First-principles data

With MACE-MPA-0+D3(BJ) (machine-learned potential), we obtain for TlMgLiO3 (Imm2) a bulk modulus B0 of 98 GPa. With PBEsol, we obtain for ordered Ge0.5Si0.5O2 (P2/c) a bulk modulus B0 of 273 GPa. Calculations on Zn2Ba2As2O (I4/mmm) with MACE-MPA-0 (machine-learned potential) yield a bulk modulus B0 of 33 GPa. Calculations on KSrHgSb (F-43m) with PBEsol yield a bulk modulus B0 of 28 GPa. Calculations on Bi2Au2K3Cs (Pm) with PBEsol yield a bulk modulus B0 of 16 GPa. Calculations on AlScIn2O6 (R-3) with PBEsol yield a bulk modulus B0 of 156 GPa. Calculations on Nb3K2RbO9 (P3m1) with PBEsol yield a bulk modulus B0 of 123 GPa. With PBEsol, we obtain for VTa2B4 (Immm) a bulk modulus B0 of 297 GPa.